First-principles data

Mg2HgZnSe3S [Cm] (at 3 GPa) was studied in r²SCAN, where its conduction-band effective mass equals 0.18 m_e.

Within LDA, Ti3Sn [Pm-3m] (-1.2% (110) biaxial strain) is found to have a calculated VBM–CBM gap of 0.00 eV.